DFT results

Crystal, Space group, Case, Theory, Remark, Substitution energy [eV]
orthorhombic ordered Sn1.5Ge1.5N4, #44, "Sb_Ge (4-fold site), substitution level 1/6", DFT (PBEsol), doubtful, 1.32
chalcopyrite copper indium diselenide, #122, "Sn_In, substitution level 1/8", DFT (LDA), doubtful: it includes the strain energy of another functional's geometry, 1.07
trigonal ordered W0.5Mo0.5S0.5Te1.5, #156, "Sc_Mo, substitution level 1/4", DFT (LDA), doubtful: it includes the strain energy of another functional's geometry, -0.22
monoclinic aluminium carbide, #12, "Pb_Al (site 1 of 2), +1.2% biaxial strain in the (11-20) plane, 1/16 doping", AM05, doubtful: it includes the strain energy of another functional's geometry, 5.16
cubic Laves phase LuAl2, Fd-3m, "Sr substituting for Lu, 1 in 8", DFT (r2SCAN), -, 1.32
trigonal Ti3Se2Te4, #156, "S_Se (site 1 of 2), substitution level 1/8", SevenNet-l3i5 (machine-learned potential), doubtful: it includes the strain energy of another functional's geometry, -0.27
2H-tungsten diselenide, #194, "S_Se, substitution level 1/16", DFT (LDA), doubtful: it includes the strain energy of another functional's geometry, -0.62
fluorite-type platinum dialuminide, #225, "Ga_Al, substitution level 1/16", SevenNet-l3i5 (machine-learned potential), -, 0.42